{"formula": "InO⁺ (weakly bound adduct) + Br⁻ channel in electron-impact dipolar dissociation of gas-phase InOBr", "xc": "PBE0-D3(BJ)//ωB97X-D3(BJ)", "remark": "not checked against measurements", "thermochemical threshold at 0 K [eV]": 8.30}
{"formula": "ZrCl3(NH3)⁻ formation by electron attachment to gas-phase ZrCl4(NH3) with loss of a neutral chlorine atom", "xc": "PBE0-D3(BJ)//ωB97X-D3(BJ)", "remark": "not checked against measurements", "thermochemical threshold at 0 K [eV]": 3.93}